Calculated properties

| Crystal | Case | Method | Result |
|---|---|---|---|
| first transition state in the aqueous cleavage of the B-O bond of B(OH)2-OSi(OH)3 (a cluster model of borosilicate glass) by water (helped by H2SO4) | 3 further explicit waters, etchant at 1 mol/L, its parts already together, associative path; at this point: B-O forms | ωB97M-V/SMD//B3LYP-D4 | Wiberg bond order (WBO) of the boron–oxygen bond to the leaving group 0.83; IAO partial charge of the central B 0.92 e; intrinsic atomic orbital (IAO) charge of the departing oxygen -0.87 e; Wiberg index of the developing B···O bond 0.26 |
| intermediate in the aqueous cleavage of the B-O bond of B(OH)2-OSi(OH)3 (a cluster model of borosilicate glass) by H3PO4 | 3 further explicit waters, etchant at 1 mol/L, associative path; at this point: adduct | ωB97M-V/SMD//B3LYP-D4 | Wiberg bond order (WBO) of the boron–oxygen bond to the leaving group 0.80; IAO partial charge of the central B 0.88 e; intrinsic atomic orbital (IAO) charge of the departing oxygen -0.90 e |
| third transition state in the aqueous cleavage of the B-O bond of B(OH)2-OSi(OH)3 (a cluster model of borosilicate glass) by HF2⁻ with NH4⁺ | 3 further explicit waters, etchant at 1 mol/L, its parts already together, associative path; at this point: B-O breaks | ωB97M-V/SMD//B3LYP-D4 | Wiberg bond order (WBO) of the boron–oxygen bond to the leaving group 0.28; IAO partial charge of the central B 0.99 e; intrinsic atomic orbital (IAO) charge of the departing oxygen -0.83 e |
| second intermediate in the aqueous cleavage of the B-O bond of B(OH)F-OSi(OH)3 (a cluster model of borosilicate glass) by water | 3 further explicit waters, in pure water, associative path; at this point: adduct | ωB97M-V/SMD//B3LYP-D4 | Wiberg bond order (WBO) of the boron–oxygen bond to the leaving group 0.78; IAO partial charge of the central B 0.96 e; intrinsic atomic orbital (IAO) charge of the departing oxygen -0.91 e |
| intermediate in the aqueous cleavage of the B-O bond of B(OH)2-OSi(OH)3 (a cluster model of borosilicate glass) by NH2O⁻ | 3 further explicit waters, etchant at 1 mol/L, associative path; at this point: adduct | ωB97M-V/SMD//B3LYP-D4 | Wiberg bond order (WBO) of the boron–oxygen bond to the leaving group 0.75; IAO partial charge of the central B 0.87 e; intrinsic atomic orbital (IAO) charge of the departing oxygen -0.90 e |
| second intermediate in the aqueous cleavage of the B-O bond of B(OH)2-OSi(OH)3 (a cluster model of borosilicate glass) by H2SO4 | 3 further explicit waters, etchant at 1 mol/L, its parts already together, associative path; at this point: adduct | ωB97M-V/SMD//B3LYP-D4 | Wiberg bond order (WBO) of the boron–oxygen bond to the leaving group 0.62; IAO partial charge of the central B 0.88 e; intrinsic atomic orbital (IAO) charge of the departing oxygen -0.78 e |
| third transition state in the aqueous cleavage of the B-O bond of B(OH)2-OSi(OH)3 (a cluster model of borosilicate glass) by HF2⁻ | 3 further explicit waters, etchant at 1 mol/L, associative path; at this point: B-O breaks and H transfer | ωB97M-V/SMD//B3LYP-D4 | Wiberg bond order (WBO) of the boron–oxygen bond to the leaving group 0.26; IAO partial charge of the central B 0.99 e; intrinsic atomic orbital (IAO) charge of the departing oxygen -0.86 e |
| first intermediate in the aqueous cleavage of the B-O bond of B(OH)2-OPO(OH)2 (a cluster model of borophosphosilicate glass) by water | 3 further explicit waters, in pure water, associative path; at this point: adduct | ωB97M-V/SMD//B3LYP-D4 | Wiberg bond order (WBO) of the boron–oxygen bond to the leaving group 0.73; IAO partial charge of the central B 0.92 e; intrinsic atomic orbital (IAO) charge of the departing oxygen -0.86 e |
| the second intermediate in the aqueous cleavage of the B-O bond of B(OH)2-OPO(OH)2 (a cluster model of borophosphosilicate glass) by OH⁻ | 3 further explicit waters, etchant at 1 mol/L, associative path; at this point: adduct | ωB97M-V/SMD//B3LYP-D4 | Wiberg bond order (WBO) of the boron–oxygen bond to the leaving group 0.66; IAO partial charge of the central B 0.89 e; intrinsic atomic orbital (IAO) charge of the departing oxygen -0.89 e |
| first transition state in the aqueous cleavage of the B-O bond of B(OH)2-OSi(OH)3 (a cluster model of borosilicate glass) by HF2⁻ | 3 further explicit waters, etchant at 1 mol/L, associative path; at this point: B-F forms and H transfer | ωB97M-V/SMD//B3LYP-D4 | Wiberg bond order (WBO) of the boron–oxygen bond to the leaving group 0.91; IAO partial charge of the central B 0.92 e; intrinsic atomic orbital (IAO) charge of the departing oxygen -0.88 e; Wiberg index of the developing B···F bond 0.25 |